First-principles data

optB86b-vdW gives inverse perovskite Ca3SnO (+1.5% biaxial strain in the (001) plane, other dimensions held) an elastic strain energy of 4.031 meV atom⁻¹ and a mean in-plane stress σ_∥ (positive = tensile) of 2.023 GPa.
MACE-MPA-0 (machine-learned potential) gives Ti2CoNi3Si6 (Amm2) (+3% uniaxial strain along [001], other dimensions held) (remark: doubtful: it relaxed to a cell whose proportions differ from the given one's by over 8%) an elastic strain energy of 7.181 meV atom⁻¹ and a σ (uniaxial, tension positive) of 5.492 GPa.
MACE-MPA-0 (machine-learned potential) predicts that monoclinic In2GaAlO6 (Cm) (+2.25% shear strain between [100] and [010]) has an elastic strain energy of 0.561 meV atom⁻¹ and a shear stress component of 0.743 GPa.
PET-MAD-S 1.6 (machine-learned potential) gives a 2D form of molybdenum diselenide (MoSe2) (-0.5% uniaxial strain along a shortest lattice vector) an elastic strain energy of 0.267 meV atom⁻¹ and a 2D uniaxial stress σ (positive in tension) of -0.516 N/m.
PET-MAD-S 1.6 (machine-learned potential) predicts that monoclinic Sc4N3F3 (C2) (+2% uniaxial strain along [100], other dimensions held) has an elastic strain energy of 3.342 meV atom⁻¹ and a σ (uniaxial, tension positive) of 4.101 GPa.
MACE-MPA-0 (machine-learned potential) gives monoclinic cadmium metasilicate (CdSiO3) (C2/m) (-1.5% biaxial strain in the (100) plane) an elastic strain energy of 4.429 meV atom⁻¹ and a mean in-plane stress σ_∥ (positive = tensile) of -3.728 GPa.
MACE-MPA-0+D3(BJ) (machine-learned potential) gives rhombohedral Ga2TeSe (R3m) (-1.5% biaxial strain in the (0001) plane) an elastic strain energy of 3.226 meV atom⁻¹ and a mean in-plane stress σ_∥ (positive = tensile) of -1.297 GPa.
r2SCAN gives silicon-XII (-1% uniaxial strain along [0001]) an elastic strain energy of 0.817 meV atom⁻¹ and a σ (uniaxial, tension positive) of -1.426 GPa.
PBEsol gives orthorhombic In4PAs2Sb (Pmm2) (+2.4% biaxial strain in the (001) plane) an elastic strain energy of 6.943 meV atom⁻¹ and a mean in-plane stress σ_∥ (positive = tensile) of 1.524 GPa.
Tersoff (force field) predicts that Ge3Si11 (R3m) (-0.5% uniaxial strain along [0001]) has an elastic strain energy of 0.266 meV atom⁻¹ and a σ (uniaxial, tension positive) of -0.826 GPa.
MACE-MPA-0 (machine-learned potential) gives HfZrTi2S8 (Cmm2) (+1% biaxial strain in the (001) plane) an elastic strain energy of 1.765 meV atom⁻¹ and a mean in-plane stress σ_∥ (positive = tensile) of 1.319 GPa.
SevenNet-0 (machine-learned potential) predicts that rhombohedral InGa2AlO6 (R3) (+3% biaxial strain in the (0001) plane, other dimensions held) has an elastic strain energy of 26.34 meV atom⁻¹ and a mean in-plane stress σ_∥ (positive = tensile) of 12.69 GPa.